3C-GaP, Hf substitutional on Ga, lowest formation energy configuration for each q | DFT-HSE06 (remark: a charge isn't stable at this strain; not checked against measurements) | ΔE_f at -2% biaxial strain in the (001) plane, lowest-energy defect orientation, q = -1, E_F = E_VBM 36 meV | ΔE_f at +2% biaxial strain in the (001) plane, lowest-energy defect orientation, q = -1, E_F = E_VBM -288 meV
diamond cubic Si [Fd-3m], S on Si's site next to interstitial O, in its lowest form at each charge | DFT-HSE06 (remark: a charge isn't stable at this strain) | ΔE_f at -2% biaxial strain in the (001) plane, lowest-energy defect orientation, q = +1, E_F = E_VBM 242 meV